First-principles data

| crystal | space group | case | method | volume per atom [Å³/atom] |
|---|---|---|---|---|
| AgPb2As3 | Cc | - | PET-OMat-S (machine-learned potential) | 31 |
| Pd3Au4 | Immm | - | DFT (PBEsol) | 16 |
| Ag₅Sc | C2/m | under biaxial strain of -1% in the (010) plane | r2SCAN meta-GGA | 18 |
| NiCo2HfO6 | R3 | +0.8% biaxial strain in the (0001) plane | MACE-MPA-0 (machine-learned potential) | 11 |
| CuNiSrSi | P6₃mc | - | r2SCAN meta-GGA | 19 |
| MnPd3Ni12 | P4/mmm | - | DFT (PBEsol) | 11 |
| AgCu7 | Fm-3m | - | N12 | 12 |
| ordered In₀.₂Al₀.₈Sb₀.₈As₀.₂ | I-4 | - | rSCAN | 29 |